formula	symmetry	method	formation energy [eV per atom]
rhombohedral Ba5Al4Si4H6	R-3m	r2SCAN+rVV10	-0.56